Simulation summary

r²SCAN predicts that silicon substituted for tantalum at the (10-11) twin boundary in WC-structured TaN (0.90 nm² per solute atom) (remark: not checked against measurements) has an energy change on moving the solute from a substitutional site in bulk TaN to the most stable segregation site of -1.33 eV. HSE06 on r²SCAN geometries gives an O atom (bonded to 1 In and 3 Zn; 2.98 Å from the defect) at an O vacancy with one H 3.9 Å away (charge -1; as H on metal; the missing O was bonded to 1 In and 3 Zn; the metals nearest to the vacant site are In at 1.7 Å, Zn at 1.8 Å, In at 2.4 Å, In at 2.5 Å and Zn at 3.2 Å) in amorphous ternary oxide containing indium and zinc in a mole ratio of 1 to 2 (remark: such values missed their lab check; a learned potential made the glass; it may ionize in a larger cell; metals trap two of the electrons, and in HSE06 such forms are almost never as stable as charge +1; includes a lasting rearrangement of the glass) a ¹⁷O NMR quadrupolar coupling parameter C_Q of -1.51 MHz. r²SCAN on HSE06 geometries predicts that a substitutional Zn impurity at the Y site in cubic yttria [Ia-3, No. 206] (charge +1, spin 1, on the Y site with 6 O at a mean 2.28 Å, about C2 symmetry, nucleus: Y with 6 O at 2.24 to 2.33 Å, 2.26 Å from the atom with the most spin, mean of 2 alike) (remark: a lower, rearranged state exists; the isotropic part lacks core polarization) has an A_iso(⁸⁹Y) of 4.21 MHz and an axial component b of the ⁸⁹Y hyperfine tensor (where A∥ = a + 2b) of 0.09 MHz. LAK on r²SCAN geometries gives a Zn atom (bonded to 5 O; 3.61 Å from the defect) at interstitial H (charge -1; as a hydroxyl; nearest metals Zn at 2.3 Å, Zn at 2.4 Å, Ga at 2.6 Å, In at 2.6 Å and In at 3.0 Å) in amorphous indium gallium zinc oxide with an atomic ratio of In:Ga:Zn = 1:3:2 (remark: such values missed their lab check; a learned potential made the glass; metals trap two of the electrons, and in HSE06 such forms are almost never as stable as charge +1; the sign means little, as η is near 1) a C_Q (e²qQ/h) of ⁶⁷Zn of 11.0 MHz.